- barium and tantalum co-doped ZrO2, antipolar orthorhombic phase (Pbca), at 6.25% and 12.5% of cation sites, respectively, stress-free, one quasi-random Zr26Ta4Ba2O64 cell: r2SCAN+rVV10 effective coordination number of O 3.2, mean bond length of O 2.133 Å
- tetragonal (P42/nmc) ZrO2 with Si on 3.12% of the cation sites and Ti on 3.12% of the cation sites, stress-free, one quasi-random Zr30SiTiO64 cell: r2SCAN+rVV10 effective coordination number of O 3.1, mean bond length of O 2.103 Å
- Hf0.5Zr0.5O2:Ta,N (Pbcn, Ta cation fraction 12.5%, N anion fraction 6.25%), stress-free, one quasi-random Hf14Zr14Ta4O60N4 cell: r2SCAN+rVV10 effective coordination number of O 2.9, mean bond length of O 2.082 Å, effective coordination number of N 2.6, mean bond length of N 2.001 Å
- P21/c-phase Hf0.5Zr0.5O2 with 6.25% of the cation sites taken by Al and 3.12% of the anion sites taken by H, stress-free, one quasi-random Hf15Zr15Al2O62H2 cell: r2SCAN+rVV10 effective coordination number of O 3.4, mean bond length of O 2.116 Å, effective coordination number of H 2.2, mean bond length of H 2.045 Å
- Si-doped antipolar orthorhombic Pbca Hf0.75Zr0.25O2 with 3.12% of the cation sites occupied by Si, stress-free, one quasi-random Hf23Zr8SiO64 cell: r2SCAN+rVV10 effective coordination number of O 3.3, mean bond length of O 2.112 Å
- Tb-doped antipolar orthorhombic Pbca Hf0.5Zr0.5O2 with 6.25% Tb on the cation sites and 1.56% charge-compensating O vacancies on the O sites, stress-free, one quasi-random Hf15Zr15Tb2O63 cell: r2SCAN+rVV10 effective coordination number of O 3.4, mean bond length of O 2.143 Å
- monoclinic (P21/c) Hf0.25Zr0.75O2 with Sr on 6.25% of the cation sites and compensating vacancies on 3.12% of the O sites, stress-free, one quasi-random Zr23Hf7Sr2O62 cell: r2SCAN+rVV10 effective coordination number of O 3.3, mean bond length of O 2.138 Å
- Zn0.67Mg0.33O, layered hexagonal, buckling suppressed by constraint, Y dopant on 12.5% and compensating V_cation on 6.25% of cation sites, stress-free, one quasi-random Zn23Mg16Y6O48 cell: r2SCAN+rVV10 effective coordination number of O 4.3, mean bond length of O 2.052 Å
- Sc-doped antipolar orthorhombic Pbca Hf0.25Zr0.75O2 with 6.25% Sc on the cation sites and 1.56% charge-compensating O vacancies on the O sites, stress-free, one quasi-random Zr23Hf7Sc2O63 cell: r2SCAN+rVV10 effective coordination number of O 3.4, mean bond length of O 2.140 Å
- polar orthorhombic (Pca21) Hf0.5Zr0.5O2 with Ba on 3.12% of the cation sites and compensating vacancies on 1.56% of the O sites, clamped to the polar phase's (111) plane at +1% biaxial strain, in its own lowest orientation, one quasi-random Zr16Hf15BaO63 cell: r2SCAN+rVV10 effective coordination number of O 3.3, mean bond length of O 2.141 Å
- P21/c Hf0.75Zr0.25O2 with 3.12% of the cations replaced by Ca, charge-balanced by O vacancies at 1.56% site concentration, stress-free, one quasi-random Hf23Zr8CaO63 cell: r2SCAN+rVV10 effective coordination number of O 3.4, mean bond length of O 2.131 Å
- monoclinic (P21/c) HfO2 with Mg on 3.12% of the cation sites and Mo on 3.12% of the cation sites, stress-free, one quasi-random Hf30MgMoO64 cell: r2SCAN+rVV10 effective coordination number of O 3.4, mean bond length of O 2.116 Å